Calculations on the (10-10) surface of MnFe in P-3m1 (6.3 Å film) with MACE-MPA-0 (machine-learned potential) yield a surface energy per unit area of 2.96 J/m2. With r²SCAN, we obtain for the (11-20) face of BeCd4SSe4 in #160 (6.2 Å slab) a surface energy per unit area of 0.34 J/m2. With r²SCAN, we obtain for the (10-11) surface of Zr5C4 in R-3m (8.6 Å film) a surface energy per unit area of 3.23 J/m2. With HSE06, we obtain for the (0001) face of Mg3Hf3Zr intermetallic in #176 (7.4 Å slab) (remark: doubtful: it includes the strain energy of another functional's geometry) a surface energy per unit area of 1.41 J/m2.